Task: estimate the GGA-PBEsol result for SmOF [R-3m].
Answer: PBEsol energy gap between non-f states at the valency found in the Hubbard-I limit 4.8 eV